First-principles data

amorphous Al2O3 with a surface fluorine density of 7.2 nm⁻², surface Al atom (bonded to F and 3 O; 1.6 Å below the adsorbate-free surface's top heavy atom) beside intact adsorbed ClF3, θ = 0.90 nm⁻² by PBEsol ΔSCF on r2SCAN+rVV10 geometries (remark: its lab check passed, but had no case like this; one small patch, and a learned potential made the glass; the surface is metastable, as it has a lower form; partly dissociated, with a bond stretched by over 18%; a bond of the surface opens) => core-level Al 2p3/2 binding-energy shift (relative to the substrate's own line) -0.10 eV